At the r2SCAN-L level, Pd2CuAl [Cmmm] shows an average DOS within approximately ±0.2 eV of the Fermi level of 0.288 states/eV per atom and a mean Fermi velocity ⟨vF⟩ of 7.557 10⁵ m/s.

According to r2SCAN+SOC, orthorhombic TaRh2 [Cmmm] ((001) biaxial strain, ε = +1.6%) has an average DOS within approximately ±0.2 eV of the Fermi level of 0.430 states/eV per atom, a ΔE vs. the undeformed cell of 8.666 meV per atom and an avg. in-plane stress (+ = tension) of 5.777 GPa.

According to BEEF-vdW, cubic AuBiIn [F-43m] has an average DOS within approximately ±0.2 eV of the Fermi level of 0.661 states/eV per atom and a mean Fermi velocity ⟨vF⟩ of 7.750 10⁵ m/s.

At the DFT-PBEsol level, Hf4Pd [I4/mmm] shows an average DOS within approximately ±0.2 eV of the Fermi level of 1.054 states/eV per atom, a G_Hill of 47.60 GPa, an E_Hill of 126.5 GPa, a C11 of 200.3 GPa, a C12 of 75.08 GPa and a C13 of 109.3 GPa.

According to DFT-r2SCAN, hexagonal HfIrGe [P-6m2] has an average DOS within approximately ±0.2 eV of the Fermi level of 0.608 states/eV per atom, a mean Fermi velocity ⟨vF⟩ of 4.415 10⁵ m/s, an orientationally averaged unscreened plasma frequency of 4.977 eV, a ħω_p,c of 5.959 eV, an orientation-averaged ρλ product of 10.45 10⁻¹⁶ Ω m² and a resistivity–mean free path product in the basal plane of 13.99 10⁻¹⁶ Ω m².

According to DFT-r2SCAN, rhombohedral Co3PdSi4 [R3] has an average DOS within approximately ±0.2 eV of the Fermi level of 0.419 states/eV per atom.

At the DFT-PBEsol level, tetragonal YPt3P [I4mm] shows an average DOS within approximately ±0.2 eV of the Fermi level of 0.363 states/eV per atom, a G_Hill of 70.30 GPa, an E_Hill of 187.9 GPa, a C11 of 249.2 GPa, a C12 of 167.2 GPa and a C13 of 141.3 GPa.

At the DFT (LDA) level, tetragonal CdSc2ZrO [P4/mmm] (at the lattice parameters of MgSc2ZrO) shows an average DOS within approximately ±0.2 eV of the Fermi level of 0.515 states/eV per atom.

At the DFT (LDA) level, tetragonal BaZnSnSi2 [I-4m2] (at the lattice parameters of BaZnAlSi2) shows an average DOS within approximately ±0.2 eV of the Fermi level of 0.493 states/eV per atom.

At the DFT (LDA) level, tetragonal ZrRhAu2 [P4/mmm] shows an average DOS within approximately ±0.2 eV of the Fermi level of 1.029 states/eV per atom and a mean Fermi velocity ⟨vF⟩ of 2.383 10⁵ m/s.

According to r2SCAN+SOC, hexagonal Hf4AlSnC2 [P-6m2] has an average DOS within approximately ±0.2 eV of the Fermi level of 0.294 states/eV per atom.

According to DFT-HSE06, tetragonal Sc2S [P4/nmm] (+1.5% biaxial strain in (100), no Poisson relaxation) has an average DOS within approximately ±0.2 eV of the Fermi level of 0.560 states/eV per atom, a ΔE vs. the undeformed cell of 4.885 meV per atom and an avg. in-plane stress (+ = tension) of 2.506 GPa.